Y2CuGa3 [Pmm2] by DFT-r2SCAN -> average Bader charge of Y 1.64 e, average Bader charge of Cu -0.79 e, average Bader charge of Ga -0.83 e
monoclinic RhBiSb [P21/c] by DFT-r2SCAN -> average Bader charge of Rh -0.56 e, average Bader charge of Bi 0.30 e, average Bader charge of Sb 0.26 e
orthorhombic Pd5AuGa6 [Cmmm] by DFT-r2SCAN -> average Bader charge of Pd -0.52 e, average Bader charge of Au -0.74 e, average Bader charge of Ga 0.56 e
Ti3NiAl2N [Fd-3m] by DFT-r2SCAN -> average Bader charge of Ti 1.30 e, average Bader charge of Ni -3.29 e, average Bader charge of Al 0.66 e, average Bader charge of N -1.92 e
tetragonal Mg2CoIr5B2 [P4/mbm] by DFT-r2SCAN -> average Bader charge of Mg 1.66 e, average Bader charge of Co 0.49 e, average Bader charge of Ir -0.83 e, average Bader charge of B 0.16 e
Tl3YPu2Te6 [C2/m] by r2SCAN+rVV10 -> average Bader charge of Tl 0.49 e, average Bader charge of Y 1.85 e, average Bader charge of Pu 1.58 e, average Bader charge of Te -1.08 e
trigonal K3Zn2SnF9 [P-3m1] by DFT-r2SCAN -> average Bader charge of K 0.90 e, average Bader charge of Zn 1.50 e, average Bader charge of Sn 1.67 e, average Bader charge of F -0.82 e
monoclinic Rb2Au3Sn2 [P21/c] by DFT-r2SCAN -> average Bader charge of Rb 0.79 e, average Bader charge of Au -0.81 e, average Bader charge of Sn 0.43 e
monoclinic Y2Cu2Al3 [C2/m] by DFT-r2SCAN -> average Bader charge of Y 1.54 e, average Bader charge of Cu -2.00 e, average Bader charge of Al 0.31 e
C13H13BrO3S [P-1] by r2SCAN+rVV10 -> average Bader charge of C 0.18 e, average Bader charge of H 0.10 e, average Bader charge of O -1.21 e, average Bader charge of S 0.08 e, average Bader charge of Br -0.10 e
rhombohedral Nb2WTe4Se2 [R3m] by r2SCAN+rVV10 -> average Bader charge of Nb 1.15 e, average Bader charge of W 1.23 e, average Bader charge of Te -0.57 e, average Bader charge of Se -0.62 e
monoclinic Bi2Se3 (bismuth(III) selenide) [C2/m] by r2SCAN+rVV10 -> average Bader charge of Bi 1.08 e, average Bader charge of Se -0.72 e
monoclinic V3O4F2 [Pc] by r2SCAN+U -> average Bader charge of V 2.07 e, average Bader charge of O -1.17 e, average Bader charge of F -0.78 e
RbBaAlTe3 [Cmcm] by r2SCAN+rVV10 -> average Bader charge of Rb 0.80 e, average Bader charge of Ba 1.41 e, average Bader charge of Al 1.88 e, average Bader charge of Te -1.36 e
tetragonal Y2Rh3CuSi4 [P-4m2] by DFT-r2SCAN -> average Bader charge of Y 1.78 e, average Bader charge of Rh -1.55 e, average Bader charge of Cu -0.23 e, average Bader charge of Si 0.33 e
monoclinic ScRuAl2 [P21/m] by DFT-r2SCAN -> average Bader charge of Sc 1.54 e, average Bader charge of Ru -3.51 e, average Bader charge of Al 0.99 e
trigonal ordered Ba0.5Sr0.5AuGa [P-3m1] by DFT-r2SCAN -> average Bader charge of Ba 1.27 e, average Bader charge of Sr 1.42 e, average Bader charge of Au -1.26 e, average Bader charge of Ga -0.08 e
tetragonal Ca5PdZn4 [P4/mmm] by DFT-r2SCAN -> average Bader charge of Ca 1.30 e, average Bader charge of Pd -1.47 e, average Bader charge of Zn -1.25 e
Mg4Sn3 [Immm] by DFT-r2SCAN -> average Bader charge of Mg 1.41 e, average Bader charge of Sn -1.88 e
orthorhombic Sc5HfGa6 [Immm] by DFT-r2SCAN -> average Bader charge of Sc 1.36 e, average Bader charge of Hf 0.94 e, average Bader charge of Ga -1.29 e
monoclinic C13H17NO [P21] by r2SCAN+rVV10 -> average Bader charge of C 0.14 e, average Bader charge of H 0.05 e, average Bader charge of O -1.26 e, average Bader charge of N -1.31 e
C8H8NO9Pr [P-1] by r2SCAN+rVV10 -> average Bader charge of N -1.34 e, average Bader charge of H 0.42 e, average Bader charge of Pr 2.38 e, average Bader charge of C 0.88 e, average Bader charge of O -1.27 e
tetragonal Nb4CoGe [P4/mcc] by DFT-r2SCAN -> average Bader charge of Nb 0.63 e, average Bader charge of Co -1.33 e, average Bader charge of Ge -1.17 e
tetragonal Nb5VSb2 [P-4m2] by DFT-r2SCAN -> average Bader charge of Nb 0.36 e, average Bader charge of V 0.52 e, average Bader charge of Sb -1.16 e